extra H atom placed interstitially in amorphous In-Ga-Sn-Zn oxide with In:Ga:Sn:Zn = 2:1:1:2, E$_F$ at the CBM, referenced to ½H$_2$ by HISS (remark: a learned potential made the glass; not checked against measurements) => standard deviation over samples of the formation energy at the most stable site, charge +1 0.25 eV, std. dev. over samples of E$_{form}$ at the lowest-energy site (charge -1, hydride sites only at charge -1) 0.36 eV
H_i in a-In-Sn-Zn-O (In:Sn:Zn = 3:1:2), E$_F$ at the CBM, referenced to ½H$_2$ by DFT-HSE06 (remark: a learned potential made the glass; not checked against measurements) => standard deviation over samples of the formation energy at the most stable site, charge +1 0.10 eV, std. dev. over samples of E$_{form}$ at the lowest-energy site (charge -1, hydride sites only at charge -1) 0.09 eV
H interstitial in amorphous In-W-O (In:W = 5:1), E$_F$ at the CBM, referenced to ½H$_2$ by DFT-HSE06 (remark: a learned potential made the glass; not checked against measurements; single trapped electrons weren't searched, and may be lower in hybrids) => standard deviation over samples of the formation energy at the most stable site, charge +1 0.15 eV, std. dev. over samples of E$_{form}$ at the lowest-energy site (charge -1, hydride sites only at charge -1) 0.05 eV